Formula & Symmetry & System & Method & Remark & Surface energy σ [J m-2] \\
\hline
(001)-oriented TaW₂B surface & No. 141 & - & r2SCAN & - & 3.5 \\
Sc2PdB3C3Bi & R3 & (01-15) surface & r2SCAN & - & 1.5 \\
(011̄3)-oriented Sr₂CaTi₃Pd₆Sb₆ surface & No. 164 & - & r2SCAN & - & 0.9 \\
(101̄)-oriented Hg₃CdGa₂S₂Cl₆ surface & No. 2 & - & r2SCAN & - & 0.1 \\
LaMg3Pd2 & P6/mmm & (11-20) surface & r2SCAN & - & 0.9 \\
Na₉Sr(CN₂)₅(N₃) & No. 123 & (100) surface plane & r2SCAN & - & 0.6 \\
(100)-oriented HfTi₂O surface & No. 65 & - & r2SCAN & - & 2.0 \\
Bi8SiF6 & I4mm & (112) surface & r2SCAN & perhaps lowered by a distortion & 0.0 \\
(202̄1)-oriented Na₃VMn₆Ga₂As₈ surface & No. 164 & - & r2SCAN & - & 0.8 \\
(111̄)-oriented NaCdBSe₃ surface & No. 9 & - & r2SCAN+rVV10 & - & 0.5 \\
(210)-oriented Cu₂B₂Se₃S surface & No. 5 & - & r2SCAN & - & 0.4 \\
MoB4 & R-3m & (10-17) surface & r2SCAN+rVV10 & - & 2.9 \\
(102)-oriented BeB₂CN₄ surface & No. 82 & - & r2SCAN & - & 2.3 \\
CaSb2Te4 & R-3m & (0001) surface & r2SCAN+rVV10 & - & 0.1 \\
WOF6 & Cm & (021) surface & r2SCAN+U+rVV10 & - & 0.1 \\
(0001)-oriented layered LiNbO₂ surface & - & - & r2SCAN+rVV10 & may be polar & 2.5 \\
(100)-oriented xenotime-type NdPO₄ surface & - & - & r2SCAN+rVV10 & - & 0.9 \\
CdZnP4 & C2 & (100) surface & r2SCAN & - & 0.6 \\
CuAlAs4 & P41 & (111) surface & r2SCAN & may be polar & 0.7 \\
(103)-oriented Sc₂Cd₂O surface & No. 129 & - & r2SCAN+rVV10 & - & 1.2 \\
Hf3N4 & Cmcm & (001) surface & r2SCAN & may be polar & 1.9 \\
AgGaTe2 & I-42d & (110) surface & r2SCAN+rVV10 & - & 0.4 \\
(101̄0)-oriented Ti₂AlN surface & No. 194 & - & r2SCAN & - & 1.9 \\
Mg3Rh3In & R-3m & (21-31) surface & r2SCAN & - & 1.6 \\
(213̄1)-oriented HfNb₃O₆ surface & No. 148 & - & r2SCAN & - & 1.3 \\
(101̄1)-oriented Ba₈Bi₁₀O₂₇ surface & No. 148 & - & r2SCAN & perhaps lowered by a distortion & 0.4 \\
LiLu2Mg2AsS4 & C2/m & (001) surface & r2SCAN & - & 0.7 \\
(110)-oriented CuAg₂Ge₂Si₃P₆ surface & No. 121 & - & r2SCAN & - & 1.0 \\
(101)-oriented Zr₄N₃ surface & No. 123 & - & r2SCAN & - & 2.0 \\
(001)-oriented BaNi₃P₇ surface & No. 44 & ISPIN = 1 & r2SCAN & - & 0.4 \\
(100)-oriented Sc₂Zr₂GeO₆(BO₃)₂ surface & No. 5 & - & r2SCAN & - & 1.2 \\
(31̄2̄4)-oriented LaFe₆Pt₂TlSb₂₄ surface & No. 148 & ISPIN = 1 & r2SCAN & - & 1.0 \\